First-principles data

We ran DFT (r2SCAN) on Heusler AlNbNi2 (remark: not checked against measurements; the lattice has imaginary phonons at 295 K in one or more functionals) and found that its closed electron pockets, proportion of FS area is 41 % and its closed hole pocket share of the Fermi surface area is 59 %.
When the point defect Mn_i in Si is calculated with hybrid DFT (HSE06) (remark: a lower state may be missing; less sure for a partly filled d or f shell; this method missed its lab check), the transition level ε(2+/+) measured from the VBM is 0.40 eV, the transition level ε(2+/+) measured down from the CBM is 0.75 eV, the transition level ε(+/0) measured from the VBM is 0.96 eV and the transition level ε(+/0) measured down from the CBM is 0.18 eV. Experiment gives Si (Fd-3m) a defect level above the valence band of 0.24 eV (for Mn, double donor, +/++, interstitial, ionization enthalpy), a defect level above the valence band of 0.27 eV (for Mn, double donor, interstitial Mn; activation energy, capture cross-section is temperature-dependent, DLTS), a defect level above the valence band of 0.75 eV (for Mn, donor (0/+), interstitial) and a defect level below the conduction band of 0.42 eV (for Mn, donor 0/+, interstitial).